First-principles data

Formula & Symmetry & Method & Heat of formation [eV atom⁻¹] \\
\hline
LiNbCoAl & F$\bar{4}$3m, cubic & r2SCAN & -0.31 \\
Tl$_{2}$HgSnS$_{4}$ & I$\bar{4}$2m, tetragonal & r²SCAN+rVV10 & -0.43 \\